First-principles data

PET-OMat-S (machine-learned potential) run on tellurium in Pm-3m, (001) facet, 16.0 Å film finished: surface energy = 0.11 J/m2
PBEsol run on RhPt in R-3m, (11-20) facet, 9.5 Å film finished: density of states within about 0.2 eV of the Fermi level = 1.810 states/eV per atom
r2SCAN+D3(BJ) run on Sn₃SSe₅ in Cm, atomically thin sheet, 4 layers finished: cleavage energy = 0.31 J/m2
SevenNet-l3i5 (machine-learned potential) run on Ag₂InGaTe₄ in I-4 finished: bulk modulus = 36 GPa